Computed values

| Compound | Symmetry | System | Functional | Remark | Result |
|---|---|---|---|---|---|
| IrCo4Pt(11-20) | P-3m1, No. 164 | 7.8-Å-thick slab | r2SCAN | - | magnetization M 1.44 μ_B/atom |
| ordered Sr2Ir2GaSi0.5Ge0.5 | I4mm, No. 107 | - | SCAN | - | DOS within ~0.4 eV of EF 0.449 states/eV per atom |
| Mn2CoPtNi8 | P2/m, No. 10 | - | PBEsol | - | cell length a 5.010 Å; b-axis lattice constant 3.522 Å; lattice parameter c 7.906 Å |
| Hf2PdNiSi2 | R3m, No. 160 | - | PBEsol | - | average volume per atom 16.9 Å^3/atom |
| ScAgZn2(110) | F-43m, No. 216 | 11.3-Å-thick slab | r2SCAN+SOC | - | work function φ 4.06 eV |
| ScBi2Se3SCl | Cm, No. 8 | - | LDA | doubtful: it includes the strain energy of another functional's geometry | enthalpy of formation -1.04 eV atom⁻¹ |
| HfNb2VN4(11-20) | P3m1, No. 156 | 4.4-Å-thick slab | HSE06 | doubtful: it includes the strain energy of another functional's geometry | surface energy per unit area 2.48 J/m^2 |
| EuFe2Si2 | I4/mmm | (101) surface, 7.3 Å film | r2SCAN | - | DOS within ~0.2 eV of EF 0.879 states/eV per atom; spin polarisation of the electronic states near the Fermi level 40.22 %; largest single-site spin moment (m_max) 6.375 Bohr magnetons |
| CuNbO3 | P-1, No. 2 | - | PBEsol | - | CBM effective mass 1.31 m₀ |
| WMo2Se2Te4 | P-6m2, No. 187 | substitutional vanadium on the W site, 1/4 substitution | optB88-vdW | - | calculated maximum gap around the Fermi energy 0.372 eV; calculated HOMO-LUMO energy gap ΔEHL 0.000 eV |
| Cs2SrZn2S4(010) | C2/m, No. 12 | 8.1-Å-thick slab | r2SCAN+D3(BJ)-ATM | - | surface energy per unit area 0.61 J/m^2 |
| VNiGa(11-20) | P63/mmc, No. 194 | 8.2-Å-thick slab | WC | doubtful: it includes the strain energy of another functional's geometry | surface energy per unit area 1.94 J/m^2 |